1. Hf4ZrN4 [I4/m], -1% biaxial strain in the (001) plane: r²SCAN volume 12.8 A^3/atom
2. C₆H₁₀ClNPbS₂ [#2]: PET-OMAD-S+D3(BJ) (machine-learned potential) shear modulus (VRH average) 7.16 GPa, E_Hill 17.97 GPa, Poisson's ratio νH in the Hill approximation 0.255, polycrystalline longitudinal sound velocity 2.710 km/s, polycrystalline transverse sound velocity 1.554 km/s, elastic Debye temperature θD 232.9 K
3. Ge5Si2 [R3m], at 3 GPa: GGA-PBEsol electron band mass 0.25 m_0
4. CrCdO₆I [#163]: r²SCAN net magnetization 0.33 μ_B/atom